{"compound": "NbAl (111)", "space_group": "Cmmm", "system": "slab: large", "method": "RPBE", "RPBE adsorption energy of Cl [eV]": -1.65, "OH adsorption energy (RPBE) [eV]": -1.23, "E_ads(Cl) − E_ads(OH) (RPBE) [eV]": -0.419}
{"compound": "Cu10Sn3 (10-10)", "space_group": "P6_3/m", "system": "slab: large", "method": "RPBE", "RPBE adsorption energy of Cl [eV]": -0.91}